## gaseous WF2(OH), name: difluoro(hydroxo)tungsten
ωB97M-V//ωB97X-D3(BJ) results
remark: a ground state's spin is unsure
ΔE$_{relax}$ (anion, neutral geometry → anion geometry): -0.06 eV

## gaseous Cr(CO)4, name: tetracarbonylchromium
ωB97M-V//ωB97X-D3(BJ) results
ΔE$_{relax}$ (anion, neutral geometry → anion geometry): -0.17 eV